Calculated properties

(001) pyrite-type FeTe2 surface, 12.4 Å thick layer; r2SCAN+rVV10; surface energy per unit area: 1.01 J m⁻²
(100) Ti2Se surface in C2/m, 6.9 Å thick layer; PBEsol; D(E) averaged from about 0.2 eV below to about 0.2 eV above EF: 1.358 states/eV per atom
Bi5SbS3Te6, sheet; HSE06 (remark: doubtful); electron affinity χ: 4.32 eV
MgMnAu14 in P4/mmm, neutral Au vacancy (site 2 of 5), 32-atom cell; r2SCAN; mean radial displacement of the defect's first coordination shell (positive outward): -0.058 Å; largest displacement of a host atom: 0.062 Å
LaNiIn in P-62m; GAM; computed electronic band gap: 0.00 eV
(100) CaZn2Si2 surface in I4/mmm, 4.2 Å thick layer; HSE06; computed electronic band gap: 0.00 eV
Ge2SiC in Pm, In substitutional on Si (In_Si) (next to 3 C), 1 out of 6; r2SCAN; substitution energy E_sub: 0.40 eV
Pd7Au in Fm-3m, Co substitutional on Pd (Co_Pd) (next to 2 Au and 10 Pd), 1 out of 28; LDA; D(E) averaged from about 0.4 eV below to about 0.4 eV above EF: 1.542 states/eV per atom; spin polarization near the Fermi level: -14.01 %; total spin magnetic moment of the cell: 7.446 Bohr magnetons; largest atomic spin magnetic moment: 2.148 Bohr magnetons
YZrN2 in R-3m; PBEsol; average volume per atom: 12.8 Å³/atom
Hf2Pd2Au, (001)-oriented slab, thickness t ≈ 10 Å (ordered-cell indices), Cu substitution at the outermost Au sites; HSE06; WF: 4.07 eV
SrNi3Ge2 in P63/mmc, (10-10) surface, 3.5 Å film; HISS; computed electronic band gap: 0.00 eV
Ti4Pd4Zn in I4/mmm, (001) surface, 3.8 Å film; r2SCAN+SOC (remark: doubtful: it includes the strain energy of another functional's geometry); surface energy per unit area: 1.85 J m⁻²